DFT results

Compound  Case  Functional  Remark  Result
bare (010) surface of NiSi (space group Pnma, b < a and b < c)  surface Si atom (bonded to 4 Ni and Si, and to O of the adsorbate; level with the adsorbate-free surface's top heavy atom) beside intact adsorbed H2O2, adsorption density 0.89 nm⁻²  RPBE ΔSCF on r2SCAN+rVV10 geometries  its lab check passed, but had no case like this; the thin slab distorts; the surface is metastable, as it has a lower form; at best metastable, as a reacted form is lower  core-level Si 2p3/2 binding energy (from the Fermi level, calibrated to one measured line) 100.04 eV; core-level Si 2p3/2 binding-energy shift (relative to the substrate's own line) 0.36 eV
bare, unpassivated (001) surface of the C54 polymorph of TiSi2  surface Si atom (bonded to 2 Si and 4 Ti, and to Si of the adsorbate; 0.1 Å below the adsorbate-free surface's top heavy atom; one of 2 alike) beside intact adsorbed SiH2Cl2, adsorption density 0.64 nm⁻²  PBEsol ΔSCF on r2SCAN+rVV10 geometries  its lab check passed, but had no case like this; the thin slab distorts; the surface is metastable, as it has a lower form; at best metastable, as a reacted form is lower  core-level Si 2p3/2 binding energy (from the Fermi level, calibrated to one measured line) 99.17 eV; core-level Si 2p3/2 binding-energy shift (relative to the substrate's own line) 0.02 eV
unpassivated silicon (100) in the p(2×2) tilted-dimer structure  surface Si atom (bonded to 3 Si, and to C of the adsorbate; 0.4 Å below the adsorbate-free surface's top heavy atom; one of 4 alike) beside intact adsorbed hexafluorobutadiene, adsorption density 0.85 nm⁻²  HSE06 ΔSCF on r2SCAN+rVV10 geometries  its lab check passed, but had no case like this  core-level Si 2p3/2 binding energy (from the vacuum level of the adsorbate-free surface, calibrated to one measured line) 104.35 eV; core-level Si 2p3/2 binding-energy shift (relative to the substrate's own line) 0.05 eV
Ir(111) with one fcc-bound O atom per four top-layer Ir atoms (2×2 periodicity)  Si atom (in SiH; bonded to H, and to O and 3 Ir of the surface; one of 2 alike) of reacted Si2H6 (split into HOSi (with O from the slab, on Ir), 4 × H (on Ir) and SiH (on Ir and O)), adsorption density 0.98 nm⁻²  r2SCAN ΔSCF on r2SCAN+rVV10 geometries  its lab check passed, but had no case like this; other products may be lower  core-level Si 2p3/2 binding energy (from the Fermi level, calibrated to one measured line) 100.59 eV
gaseous trisilane (Si3H8)  Si atom (bonded to 3 H and Si; one of 2 alike), isolated molecular species  RPBE ΔSCF on r2SCAN+rVV10 geometries  -  core-level Si 2p3/2 binding energy (from the vacuum level, calibrated to one measured line) 106.43 eV; core-level Si 2p3/2 binding-energy shift (relative to Si bonded to 4 H in gaseous SiH4) -0.67 eV
amorphous SiO2 surface with OH at an areal density of 4.1 nm⁻²  surface Si atom (bonded to 3 O, and to O of the adsorbate; 1.2 Å below the adsorbate-free surface's top heavy atom) beside reacted CO2 (inserted into a surface Si-O bond), adsorption density 0.69 nm⁻²  r2SCAN ΔSCF on r2SCAN+rVV10 geometries  its lab check passed, but had no case like this; one small patch, and a learned potential made the glass; the surface is metastable, as it has a lower form; other products may be lower  core-level Si 2p3/2 binding energy (from the vacuum level of the adsorbate-free surface, calibrated to one measured line) 109.27 eV; core-level Si 2p3/2 binding-energy shift (relative to the substrate's own line) 0.41 eV; initial-state part of the Si 2p3/2 shift (relative to the substrate's own line) 0.18 eV; final-state (screening) part of the Si 2p3/2 shift (relative to the substrate's own line) 0.23 eV
Mo(110), with half a layer of O in threefold hollows (2×1)  Si atom (bonded to 3 C and Cl) of intact adsorbed SiMe3Cl, coverage 0.89 per nm²  RPBE ΔSCF on r2SCAN+rVV10 geometries  its lab check passed, but had no case like this; at best metastable, as a reacted form is lower  core-level Si 2p3/2 binding energy (from the Fermi level, calibrated to one measured line) 101.35 eV
β-Si3N4(0001) with 6.0 Cl and 6.0 NH per nm²  surface Si atom (bonded to 3 N and Cl; 1.8 Å below the surface's top heavy atom; one of 9 alike)  r2SCAN ΔSCF on r2SCAN+rVV10 geometries  its lab check passed, but had no case like this  core-level Si 2p3/2 binding energy (from the vacuum level, calibrated to one measured line) 107.34 eV; core-level Si 2p3/2 binding-energy shift (relative to the substrate's own line) 0.43 eV; initial-state part of the Si 2p3/2 shift (relative to the substrate's own line) 0.33 eV; final-state (screening) part of the Si 2p3/2 shift (relative to the substrate's own line) 0.10 eV
clean α-Al2O3(0001) surface  Si atom (in C4H12NSi; bonded to 2 H and N, and to O of the surface) of reacted SiH3(NEt2) (split into C4H12NSi (on Al and O) and H (on Al)), adsorption density 0.73 nm⁻²  r2SCAN ΔSCF on r2SCAN+rVV10 geometries  its lab check passed, but had no case like this; other products may be lower  core-level Si 2p3/2 binding energy (from the vacuum level of the adsorbate-free surface, calibrated to one measured line) 106.96 eV
Ru(0001) (clean surface)  Si atom (in C6H14NSi; bonded to N, and to 3 Ru of the surface) of reacted SiH3(NiPr2) (split into C6H14NSi (on Ru) and 3 × H (on Ru)), adsorption density 0.99 nm⁻²  PBEsol ΔSCF on r2SCAN+rVV10 geometries  its lab check passed, but had no case like this; other products may be lower  core-level Si 2p3/2 binding energy (from the Fermi level, calibrated to one measured line) 99.28 eV
clean Si-Co-Si trilayer-terminated CoSi2(111)  surface Si atom (bonded to 3 Co and 3 Si, and to N of the adsorbate; level with the adsorbate-free surface's top heavy atom) beside intact adsorbed HNMe2, adsorption density 0.91 nm⁻²  RPBE ΔSCF on r2SCAN+rVV10 geometries  its lab check passed, but had no case like this  core-level Si 2p3/2 binding energy (from the Fermi level, calibrated to one measured line) 99.53 eV; core-level Si 2p3/2 binding-energy shift (relative to the substrate's own line) 0.03 eV
unpassivated germanium (100) in the p(2×2) tilted-dimer structure  Si atom (in C3H9Si; bonded to 3 C, and to Ge of the surface) of the adsorbed product of the step SiMe3(NMe2) → SiMe3* + NMe2*, adsorption density 0.78 nm⁻²  HSE06 ΔSCF on r2SCAN+rVV10 geometries  its lab check passed, but had no case like this; the product may have lower forms  core-level Si 2p3/2 binding energy (from the vacuum level of the adsorbate-free surface, calibrated to one measured line) 104.71 eV
H-terminated 4H-SiC(000-1) (one H per surface C)  surface Si atom (bonded to 4 C; 0.6 Å below the surface's top heavy atom; one of 12 alike)  r2SCAN ΔSCF on r2SCAN+rVV10 geometries  -  core-level Si 2p3/2 binding energy (from the vacuum level, calibrated to one measured line) 103.62 eV; core-level Si 2p3/2 binding-energy shift (relative to the substrate's own line) 0.19 eV; initial-state part of the Si 2p3/2 shift (relative to the substrate's own line) -0.07 eV; final-state (screening) part of the Si 2p3/2 shift (relative to the substrate's own line) 0.26 eV
Si0.5Ge0.5(100)-(2×1) with the dangling bond of every dimer atom saturated by one Cl  surface Si atom (bonded to Cl, 2 Si and Ge; 2.1 Å below the surface's top heavy atom)  HSE06 ΔSCF on r2SCAN+rVV10 geometries  one random arrangement of the alloy  core-level Si 2p3/2 binding energy (from the vacuum level, calibrated to one measured line) 106.20 eV; core-level Si 2p3/2 binding-energy shift (relative to the substrate's own line) 0.76 eV
hydroxylated monoclinic HfO2 (-111) facet with 2.3 terminal OH and 2.3 μ-OH groups per nm²  Si atom (in C4H12NSi; bonded to N and 2 C, and to O of the surface) of the adsorbed product of the step O-H* + SiMe2(NMe2)2 → O-SiMe2(NMe2)* + HNMe2, adsorption density 0.76 nm⁻²  PBEsol ΔSCF on r2SCAN+rVV10 geometries  its lab check passed, but had no case like this; the product may have lower forms  core-level Si 2p3/2 binding energy (from the vacuum level of the adsorbate-free surface, calibrated to one measured line) 105.94 eV
bare RuAl (110) substrate  Si atom (bonded to 4 Cl) of intact adsorbed SiCl4, adsorption density 1.00 nm⁻²  PBEsol ΔSCF on r2SCAN+rVV10 geometries  its lab check passed, but had no case like this; at best metastable, as a reacted form is lower  core-level Si 2p3/2 binding energy (from the Fermi level, calibrated to one measured line) 103.15 eV
bare MgO (100) substrate  Si atom (bonded to 4 Cl, and to O of the surface) of intact adsorbed SiCl4, adsorption density 0.71 nm⁻²  HSE06 ΔSCF on r2SCAN+rVV10 geometries  its lab check passed, but had no case like this; a bond of the surface opens  core-level Si 2p3/2 binding energy (from the vacuum level of the adsorbate-free surface, calibrated to one measured line) 108.05 eV
amorphous InGaZnO4 surface with OH at an areal density of 6.9 nm⁻²  Si atom (in C3H9Si; bonded to 3 C, and to O of the surface) of reacted SiMe3Cl (split into C3H9Si (on O) and Cl (on In)), adsorption density 0.86 nm⁻²  r2SCAN ΔSCF on r2SCAN+rVV10 geometries  its lab check passed, but had no case like this; one small patch, and a learned potential made the glass; the surface is metastable, as it has a lower form; other products may be lower  core-level Si 2p3/2 binding energy (from the vacuum level of the adsorbate-free surface, calibrated to one measured line) 106.14 eV
bare NiAl (110) substrate  Si atom (in H7NSi3; bonded to 2 H and N, and to Ni of the surface) of reacted trisilylamine (split into H7NSi3 (on Al and Ni) and 2 × H (on Ni)), adsorption density 1.08 nm⁻²  RPBE ΔSCF on r2SCAN+rVV10 geometries  its lab check passed, but had no case like this; other products may be lower  core-level Si 2p3/2 binding energy (from the Fermi level, calibrated to one measured line) 100.28 eV